monoclinic HfO2(001) after amination, with bridge-bonded NH2 at 3.8 nm⁻² and bridge-bonded OH at 3.8 nm⁻², O atom (bonded to H and C; donating an H bond to O) of intact adsorbed hexafluoroacetylacetone (enol), coverage 0.95 × 10¹⁴ cm⁻² by r2SCAN+rVV10 (remark: the surface is metastable, as it has a lower form; at best metastable, as a reacted form is lower; a bond of the surface opens) → bond distance R(O–H) 1.00 Å, bond distance R(O–C) 1.34 Å, r(H···O) as hydrogen-bond donor 1.67 Å, height along the surface normal, measured from the adsorbate-free slab's topmost heavy atom 2.5 Å
OH/H-terminated Si(100)-(2×1) (one of each per dimer, all OH on the same side of the dimer row), surface O atom (bonded to H and Si, and to In of the adsorbate; donating an H bond to O; 0.1 Å below the adsorbate-free surface's top heavy atom) beside intact adsorbed InCl3, coverage 0.85 × 10¹⁴ cm⁻² by r2SCAN+rVV10 (remark: the surface is metastable, as it has a lower form) → bond distance R(O–H) 0.99 Å, bond distance R(O–Si) 1.73 Å, O–In bond length to the adsorbate 2.17 Å, r(H···O) as hydrogen-bond donor 1.84 Å
W(110) surface with a 1/2 ML (2×1) oxygen overlayer in threefold sites, O atom (in OH; bonded to H, and to 3 W of the surface) of the adsorbed product of the step H2O → OH* + H* (H2O dissociates at a bond to H), coverage 0.88 × 10¹⁴ cm⁻² by r2SCAN+rVV10 (remark: the product may have lower forms) → bond distance R(O–H) 0.97 Å, shortest O–W bond length to the surface 2.09 Å, d_max(O–W) to the surface 2.27 Å, height along the surface normal, measured from the adsorbate-free slab's topmost heavy atom 0.3 Å
bare β-Si3N4 (0001) surface, O atom (bonded to H and C, and to Si of the surface; donating an H bond to O) of intact adsorbed hexafluoroacetylacetone (enol), coverage 0.67 × 10¹⁴ cm⁻² by r2SCAN+rVV10 (remark: the surface is metastable, as it has a lower form; at best metastable, as a reacted form is lower) → bond distance R(O–H) 1.01 Å, bond distance R(O–C) 1.48 Å, bond length between adsorbate O and surface Si 1.83 Å, r(H···O) as hydrogen-bond donor 1.76 Å, height along the surface normal, measured from the adsorbate-free slab's topmost heavy atom 0.9 Å
hydroxylated m-ZrO2(-111) at a bridging OH coverage of 4.5 nm⁻², O atom (in C6H17HfN2O; bonded to H and Hf, and to Zr of the surface) of the adsorbed product of the step O-Hf(NEtMe)3* + H2O → O-Hf(NEtMe)2(OH)* + HNEtMe (earlier: Hf(NEtMe)4 binds at O-H and loses NEtMe as HNEtMe), coverage 0.75 × 10¹⁴ cm⁻² by r2SCAN+rVV10 (remark: the product may have lower forms) → bond distance R(O–H) 0.96 Å, bond distance R(O–Hf) 2.10 Å, bond length between adsorbate O and surface Zr 2.21 Å, height along the surface normal, measured from the adsorbate-free slab's topmost heavy atom 0.9 Å
α-cristobalite SiO2(101) bearing 4.9 Si-H bonds per nm², O atom (in C5H9O2; bonded to H and C; donating an H bond to O) of reacted acetylacetone (enol) (turned into C5H9O2 (with H from the slab, on Si)), coverage 0.61 × 10¹⁴ cm⁻² by r2SCAN+rVV10 (remark: other products may be lower) → bond distance R(O–H) 0.97 Å, bond distance R(O–C) 1.36 Å, r(H···O) as hydrogen-bond donor 1.87 Å, height along the surface normal, measured from the adsorbate-free slab's topmost heavy atom 2.7 Å
(0001)-oriented wurtzite-phase ZnO, surface-hydroxylated to 5.6 bridging OH groups/nm², surface O atom (bonded to H and 2 Zn; donating an H bond to O; 0.2 Å above the adsorbate-free surface's top heavy atom) beside intact adsorbed H2S, coverage 0.92 × 10¹⁴ cm⁻² by r2SCAN+rVV10 (remark: the slab has an unscreened polarization field; at best metastable, as a reacted form is lower; a bond of the surface opens) → bond distance R(O–H) 0.98 Å, minimum bond distance r_min(O–Zn) 1.99 Å, maximum O–Zn bond length 2.09 Å, r(H···O) as hydrogen-bond donor 1.84 Å
hydroxylated hexagonal La2O3(0001), with 10.0 OH per nm², surface O atom (bonded to H and 2 La, and to Si of the adsorbate; donating an H bond to O; 0.2 Å above the adsorbate-free surface's top heavy atom) beside the adsorbed product of the step O-H* + Si2Cl6 → O-Si(SiCl3)Cl2* + HCl (SiCl3 = trichlorosilyl), coverage 0.83 per nm² by r2SCAN+rVV10 (remark: one of several forms of this termination; the surface is metastable, as it has a lower form; the product may have lower forms) → bond distance R(O–H) 0.99 Å, minimum bond distance r_min(O–La) 2.70 Å, maximum O–La bond length 2.72 Å, O–Si bond length to the adsorbate 1.78 Å, r(H···O) as hydrogen-bond donor 1.79 Å